Computed values

| formula | functional | separation between the H and Br atoms of the second reactant's reacting bond [Å] | H–Br Mayer bond order in the second reactant (reacting bond) |
|---|---|---|---|
| gas-phase protolysis MnCp2 + HBr → MnCpBr + CpH | ωB97X-D3(BJ) | 1.42 | 0.99 |